Computed values

* Cd2Hg3Zn2Te7 (P1), Al substituting for Hg (site 3 of 3), 1 in 6: r²SCAN lattice parameter a 4.553 Å, lattice parameter b 10.20 Å, lattice parameter c 11.11 Å, average distance from the impurity site to the 4 nearest atoms 2.666 Å, volume change per atom -0.168 %